First-principles data

LAK on r²SCAN geometries predicts that an O atom (bonded to 3 In and 1 Zn; 2.67 Å from the defect) at interstitial H (charge -1; as H on metal; nearest metals In at 1.8 Å, In at 1.9 Å, Zn at 2.6 Å, Ga at 2.8 Å and In at 3.4 Å) in amorphous InGaZnO₄ with a low mass density of 5.24 g cm⁻³ (remark: such values missed their lab check; a learned potential made the glass; usually not the lowest form at this charge; includes a lasting rearrangement of the glass) has a ¹⁷O quadrupole coupling C_Q (eQV_zz/h) of -2.52 MHz.